Task: estimate the DFT-r2SCAN result for ZrNiAl-type ScRuSi(20-21) surface.
Answer: surface energy 2.21 J/m2

Q: What does RPBE give for Zn2InSb5(010) surface [Cm] (remark: perhaps lowered by a distortion)?
A: The surface energy is 0.04 J/m2.

Task: estimate the r2SCAN+rVV10 result for the (311) surface of ZrCu4Ag [F-43m].
Answer: surface energy 2.12 J/m2

Q: What does r2SCAN+rVV10 give for Zn2SnGeAs4(110) surface [I-4]?
A: The surface energy is 0.82 J/m2.

Q: What does DFT-r2SCAN give for Li2ZrTeO6(01-12) surface [R3] (remark: may be polar)?
A: The surface energy is 1.44 J/m2.

Task: estimate the DFT-r2SCAN result for ScZr4N(20-1) surface [C2/c].
Answer: surface energy 1.85 J/m2

Q: What does DFT-r2SCAN give for the (001) surface of VMo [Cmmm]?
A: The surface energy is 2.97 J/m2.

Task: estimate the DFT-r2SCAN result for Ca3Ag2Al7(01-15) surface [R-3m].
Answer: surface energy 1.06 J/m2

Q: What does r2SCAN+rVV10 give for Cd2Si2AsP3(30-1) surface [C2]?
A: The surface energy is 0.92 J/m2.

Q: What does DFT-PBEsol give for orthorhombic SrPbO3(001) surface [Pnma]?
A: The surface energy is 0.93 J/m2.

Q: What does DFT-r2SCAN give for CdZn2S3(010) surface [Cmc21]?
A: The surface energy is 0.47 J/m2.

Q: What does DFT-r2SCAN give for SrAg2SiS4(101) surface [I-42m]?
A: The surface energy is 0.47 J/m2.

Q: What does DFT-r2SCAN give for Mg2Si5N8(010) surface [P21] (remark: may be polar)?
A: The surface energy is 2.44 J/m2.

Task: estimate the r2SCAN+D4 result for the (011) surface of YAlC [Cmcm].
Answer: surface energy 1.52 J/m2

Q: What does DFT-r2SCAN give for Sn8Ge15RuO48(11-1) surface [P1]?
A: The surface energy is 0.95 J/m2.

Task: estimate the DFT-r2SCAN result for Gd2GeO5(100) surface [P21/c].
Answer: surface energy 0.64 J/m2

Task: estimate the DFT-r2SCAN result for the (301) surface of Pd4Pt4Cd [I4/mmm].
Answer: surface energy 1.53 J/m2

Q: What does DFT-r2SCAN give for Sc2O3(10-14) surface [R-3c]?
A: The surface energy is 1.66 J/m2.

Q: What does DFT-r2SCAN give for Mn2VGe(110) surface [Fm-3m]?
A: The surface energy is 1.49 J/m2.

Q: What does r2SCAN+rVV10 give for the (101) surface of Cu2HgSnTe4 [I-4]?
A: The surface energy is 0.47 J/m2.

Task: estimate the r2SCAN+rVV10 result for CdC6H6O6N2·5H2O(001) surface [C2/c] (remark: may be polar).
Answer: surface energy 1.11 J/m2

Q: What does DFT-r2SCAN give for AgHf4N3(0001) surface [R-3m]?
A: The surface energy is 1.55 J/m2.

Q: What does r2SCAN+rVV10 give for Y2IrGa3(010) surface [Pmc21]?
A: The surface energy is 1.56 J/m2.

Q: What does r2SCAN+rVV10 give for Rb2Pb2Te3(100) surface [C2/c]?
A: The surface energy is 0.30 J/m2.

Task: estimate the r2SCAN+rVV10 result for the (110) surface of CdTa2O6 [Pbcn].
Answer: surface energy 1.27 J/m2

Task: estimate the r2SCAN+rVV10 result for the (001) face of pavonite (AgBi3S5).
Answer: surface energy 0.52 J/m2

Q: What does DFT-r2SCAN give for CaIrO3-type MgSiO3(132) surface?
A: The surface energy is 0.95 J/m2.

Q: What does DFT-r2SCAN give for the (111) surface of AgIn2 [Fm-3m]?
A: The surface energy is 0.61 J/m2.

Q: What does DFT-r2SCAN give for the (11-23) surface of SrCa6O(PO4)4 [R-3m] (remark: may be polar)?
A: The surface energy is 1.03 J/m2.

Q: What does r2SCAN+rVV10 give for Er7Ni2Te2(011) surface [Imm2] (spin-unpolarized)?
A: The surface energy is 0.97 J/m2.

Q: What does DFT-r2SCAN give for Gd7LuGa8O24(001) surface [Cm]?
A: The surface energy is 1.42 J/m2.

Task: estimate the r2SCAN+rVV10 result for SnTe5(11-22) surface [P-3m1].
Answer: surface energy 0.36 J/m2